Calculated properties

DFT (r2SCAN) run on Fe4CoAl in P4/mmm finished: cell parameter a = 2.945 Å, c-axis length = 8.231 Å, calculated density = 7.195 g/cc, average nearest-neighbour interatomic distance = 2.486 Å, shortest interatomic contact = 2.478 Å
DFT (r2SCAN) run on ZrNbSi4 in F222 finished: cell parameter a = 4.963 Å, lattice parameter b = 8.537 Å, c-axis length = 8.780 Å, calculated density = 5.293 g/cc, average nearest-neighbour interatomic distance = 2.595 Å, mean separation ⟨d⟩ between zirconium and its 14 closest neighbors = 2.926 Å
r2SCAN+D3(BJ) run on Ti2Sn2SSe7 in P3m1 finished: cell parameter a = 3.681 Å, c-axis length = 24.38 Å
DFT (r2SCAN) run on Mg2IrInO6 in R3 (remark: not the ground state) finished: cell parameter a = 5.219 Å, c-axis length = 14.02 Å
DFT (r2SCAN) run on Sc2SbO2 in I4/mmm, germanium substituting for antimony, site fraction 1/5 finished: cell parameter a = 3.611 Å, c-axis length = 12.66 Å, mean dopant-site bond length (CN = 20) = 3.483 Å, atomic volume change ΔΩ/Ω_0 = -0.190 %
DFT (PBEsol) run on Rb2KNb3O9 in P3m1 finished: cell parameter a = 5.712 Å, c-axis length = 7.018 Å, calculated density = 5.298 g/cc, average nearest-neighbour interatomic distance = 2.071 Å, mean separation ⟨d⟩ between niobium and its 3 closest neighbors = 1.893 Å
DFT (PBEsol) run on hcp iron, rhodium at a substitutional site, site fraction 1/36 (remark: doubtful) finished: cell parameter a = 2.439 Å, c-axis length = 3.867 Å, mean dopant-site bond length (CN = 12) = 2.455 Å, atomic volume change ΔΩ/Ω_0 = 1.555 %
r2SCAN+D3(BJ) run on ordered GaTe0.5Se0.5 in P-6m2, antimony substituting for tellurium, site fraction 1/8 finished: cell parameter a = 3.924 Å, c-axis length = 16.27 Å, mean dopant-site bond length (CN = 3) = 2.601 Å, atomic volume change ΔΩ/Ω_0 = -1.198 %
DFT (r2SCAN) run on BiSO in I4/mmm finished: cell parameter a = 3.929 Å, c-axis length = 14.69 Å
DFT (r2SCAN) run on LuY2Fe9 in R-3m finished: cell parameter a = 5.156 Å, c-axis length = 24.29 Å, calculated density = 7.621 g/cc, average nearest-neighbour interatomic distance = 2.584 Å, mean separation ⟨d⟩ between iron and its 6 closest neighbors = 2.515 Å
DFT (r2SCAN) run on Mg3HgTe4 in P-43m, I substituting for Te, 1 in 16 finished: cell parameter a = 6.527 Å, mean dopant-site bond length (CN = 4) = 3.090 Å, atomic volume change ΔΩ/Ω_0 = 1.654 %
DFT (r2SCAN) run on Si4C3Ge in Pmm2, N substituting for C (site 2 of 2), 16.7% N finished: cell parameter a = 3.061 Å, lattice parameter b = 7.150 Å, c-axis length = 4.519 Å, mean dopant-site bond length (CN = 4) = 1.998 Å, atomic volume change ΔΩ/Ω_0 = 0.479 %